Calculated properties

At the r²SCAN+rVV10 level, a shorted capacitor of polar (Pca21) Hf0.5Zr0.5O2 (001) between RuAl(110) electrodes (8 cation planes thick, ordered alloy, CsCl-type RuAl strained to fit the film, abrupt single-domain model, polarization counted from cubic fluorite, with 1 O added for each outermost cation at its top interface, polarized toward the top interface) (remark: not checked against measurements) shows an out-of-plane zero-field polarization of the structure at the film center, relative to cubic fluorite of 53.7 μC/cm², an electric displacement field (D) at the film midplane of 53.5 μC/cm², an out-of-plane strain at the film center relative to bulk with the same in-plane lattice parameters of 0.0 % and an average out-of-plane polar displacement of cations relative to anions in the bulk of 0.29 angstrom.
At the r²SCAN+rVV10 level, a shorted capacitor of tetragonal (P4mm) BaTiO3 (001) on SrO-ended SrRuO3(001) and under Pd(001) (17 cation planes thick, ending in TiO2, cubic perovskite SrRuO3 and fcc Pd strained to fit the film, abrupt single-domain model, polarized away from the top interface, reached by spontaneous reversal from the opposite polarity) (remark: not checked against measurements; a band edge is near the Fermi level in r2SCAN+rVV10, so carriers may spill into the film) shows a P_z(E = 0) of the mid-film structure of 30.9 μC/cm².